DFT results

compound; system; functional; remark; total-energy difference E − E(polar) [meV per 4-atom cell]; absolute value of the vacuum-level step across it [V]; thickness between the outermost atomic planes [Å]
single layer Pb2SSe of SnS type (upper: Pb and S, lower: Pb and Se); lowest form kept from a search in a 2×2 cell, on the polar form's lattice, space group Cmm2; r2SCAN+rVV10; "not checked against measurements; only roughly relaxed, and may have returned to the polar or another known form"; 3.00; 0.09; 2.84